Simulation summary

When a Ca-for-Ag substitution (Ca_Ag) in AgLaOSe (P4/nmm, no. 129) (1 of 8 replaced) is calculated with HSE, the calculated largest gap near EF is 2.110 eV and the calculated highest occupied to lowest unoccupied eigenvalue gap is 0.000 eV. As measured, undoped Sb2S3 (Pnma) has a band gap of 1.7 eV (0 K). We ran HSE06+D3(BJ) on a Zr-for-Sb substitution (Zr_Sb) (3-fold site) in stibnite Sb2S3 (1 of 16 replaced) and found that its calculated largest gap near EF is 1.434 eV and its calculated highest occupied to lowest unoccupied eigenvalue gap is 0.000 eV.